{"compound": "Ag5Zn4Al", "space_group": "P4/mmm, #123", "method": "r²SCAN", "interband ε2 (3 eV)": 12, "interband ε2 (5 eV)": 2.7}
{"compound": "SrMg6Zn2", "space_group": "P4/mmm, #123", "method": "r²SCAN", "interband ε2 (3 eV)": 3.4, "interband ε2 (5 eV)": 1.2}
{"compound": "CuIn8", "space_group": "I4/mmm, #139", "method": "r²SCAN", "interband ε2 (0.5 eV)": 220, "interband ε2 (0.75 eV)": 95, "interband ε2 (1 eV)": 59, "interband ε2 (1.25 eV)": 45, "interband ε2 (1.5 eV)": 32, "interband ε2 (2 eV)": 13}
{"compound": "ScHf3Zr3N8", "space_group": "R-3m, #166", "method": "r²SCAN", "interband ε2 (0.5 eV)": 1.6, "interband ε2 (0.75 eV)": 0.40, "interband ε2 (1 eV)": 0.21, "interband ε2 (1.25 eV)": 0.31, "interband ε2 (1.5 eV)": 0.46, "interband ε2 (2 eV)": 2.8}
{"compound": "In4GaSn5", "space_group": "Cmmm, #65", "method": "r²SCAN", "interband ε2 (0.5 eV)": 142, "interband ε2 (0.75 eV)": 77, "interband ε2 (1 eV)": 53, "interband ε2 (1.25 eV)": 39, "interband ε2 (1.5 eV)": 32, "interband ε2 (2 eV)": 23}
{"compound": "SrGaAl", "space_group": "P4/nmm, #129", "method": "r²SCAN", "interband ε2 (0.5 eV)": 14, "interband ε2 (0.75 eV)": 11, "interband ε2 (1 eV)": 7.7, "interband ε2 (1.25 eV)": 15, "interband ε2 (1.5 eV)": 25, "interband ε2 (2 eV)": 32}
{"compound": "Zr2Zn2Sn", "space_group": "Cmmm, #65", "method": "r²SCAN", "interband ε2 (3 eV)": 16, "interband ε2 (5 eV)": 10}
{"compound": "Rh2CuZn3", "space_group": "Cmmm, #65", "method": "r²SCAN", "interband ε2 (0.5 eV)": 29, "interband ε2 (0.75 eV)": 31, "interband ε2 (1 eV)": 31, "interband ε2 (1.25 eV)": 31, "interband ε2 (1.5 eV)": 26, "interband ε2 (2 eV)": 19}
{"compound": "MgHf12In3", "space_group": "P4/mmm, #123", "method": "r²SCAN", "interband ε2 (3 eV)": 13, "interband ε2 (5 eV)": 6.8}
{"compound": "ZrIn3", "space_group": "I4/mmm, #139", "method": "r²SCAN", "interband ε2 (0.5 eV)": 16, "interband ε2 (0.75 eV)": 16, "interband ε2 (1 eV)": 12, "interband ε2 (1.25 eV)": 17, "interband ε2 (1.5 eV)": 22, "interband ε2 (2 eV)": 32}
{"compound": "Pt6AgIn8", "space_group": "R-3, #148", "method": "r²SCAN", "interband ε2 (3 eV)": 12, "interband ε2 (5 eV)": 6.7}
{"compound": "Sc6IrSb2", "space_group": "P-62m", "method": "r²SCAN", "interband ε2 (3 eV)": 13, "interband ε2 (5 eV)": 8.4}
{"compound": "Ca4PdPt", "space_group": "P4/mmm, #123", "method": "r²SCAN", "interband ε2 (3 eV)": 3.3, "interband ε2 (5 eV)": 3.6}
{"compound": "Cs3PbBi2", "space_group": "Ibam, #72", "method": "r2SCAN+rVV10", "interband ε2 (0.5 eV)": 0.52, "interband ε2 (0.75 eV)": 3.8, "interband ε2 (1 eV)": 9.1, "interband ε2 (1.25 eV)": 4.9, "interband ε2 (1.5 eV)": 5.3, "interband ε2 (2 eV)": 8.7}
{"compound": "Zr2NiZn6", "space_group": "P-3m1, #164", "method": "r²SCAN", "interband ε2 (3 eV)": 9.7, "interband ε2 (5 eV)": 9.5}
{"compound": "BaPt2InGa", "space_group": "P4/nmm", "method": "r²SCAN", "interband ε2 (3 eV)": 8.9, "interband ε2 (5 eV)": 5.6}
{"compound": "Au2Ga", "space_group": "P21/m", "method": "r²SCAN", "interband ε2 (3 eV)": 9.5, "interband ε2 (5 eV)": 5.1}
{"compound": "Na3AuIn2", "space_group": "Fd-3m, #227", "method": "r²SCAN", "interband ε2 (0.5 eV)": 66, "interband ε2 (0.75 eV)": 48, "interband ε2 (1 eV)": 46, "interband ε2 (1.25 eV)": 25, "interband ε2 (1.5 eV)": 21, "interband ε2 (2 eV)": 13}
{"compound": "Sr2Rh5Ga4", "space_group": "Fmmm, #69", "method": "r²SCAN", "interband ε2 (3 eV)": 8.6, "interband ε2 (5 eV)": 4.9}
{"compound": "Ti5Ir4Ga", "space_group": "P4/mmm, #123", "method": "r²SCAN", "interband ε2 (3 eV)": 19, "interband ε2 (5 eV)": 13}
{"compound": "Pt2CuGe", "space_group": "P4/mmm, #123", "method": "r²SCAN", "interband ε2 (3 eV)": 17, "interband ε2 (5 eV)": 8.6}
{"compound": "Ni2ZnGa2", "space_group": "P4/mbm, #127", "method": "r²SCAN", "interband ε2 (3 eV)": 12, "interband ε2 (5 eV)": 16}
{"compound": "CaZnSb2", "space_group": "I4/mmm, #139", "method": "r2SCAN+rVV10", "interband ε2 (0.5 eV)": 13, "interband ε2 (0.75 eV)": 9.0, "interband ε2 (1 eV)": 13, "interband ε2 (1.25 eV)": 5.4, "interband ε2 (1.5 eV)": 4.3, "interband ε2 (2 eV)": 5.3}
{"compound": "KPdF6", "space_group": "R-3m", "method": "r²SCAN", "interband ε2 (3 eV)": 0.50, "interband ε2 (5 eV)": 3.5}